DFT results

Pd₂WTi₃ (Cmmm) (at 3 GPa) was studied in r²SCAN, where its longest distance from Pd to its first shell of neighbours equals 3.201 Å and its change in volume equals -1.621 %.

PdSe₂Br₆ (P1̄) (at 1 GPa) was studied in r2SCAN+D3(BJ), where its longest distance from Pd to its first shell of neighbours equals 2.456 Å and its change in volume equals -6.931 %.

Within r²SCAN, Pd₂B (Pnnm) (+1% uniaxial strain along [001]) is found to have a longest distance from Pd to its first shell of neighbours of 2.130 Å and a mean transverse strain of -0.333 %.

Within r²SCAN, PdTi₅ (Cmmm) (+3% uniaxial strain along [100]) is found to have a longest distance from Pd to its first shell of neighbours of 2.765 Å and a mean transverse strain of -1.179 %.

Sn₂Pd₂Ba (C2/m) (+1.6% uniaxial strain along [100]) was studied in r²SCAN, where its longest distance from Pd to its first shell of neighbours equals 2.996 Å and its mean transverse strain equals -0.463 %.

Within r²SCAN, ZnNiPdCa₂ (Imm2) (at 10 GPa) is found to have a longest distance from Pd to its first shell of neighbours of 2.894 Å and a change in volume of -11.10 %.